Computed values

1. a Ge dangling bond (backed by three Ge) near the interface of GeO2 on Ge(001), 1.5 Å into the Ge from interface 2, total charge -1, reaction: Ge-H + H in a bond of the channel → bare Ge + H2: HISS (remark: one path at one site in one model; the bonds that change differ from those named; may include a change elsewhere in the stack; the products have a lower arrangement; not checked against measurements) energy of the final state relative to the neutral dangling bond alone, H2 in the gas and an electron at the conduction edge of Ge -0.25 eV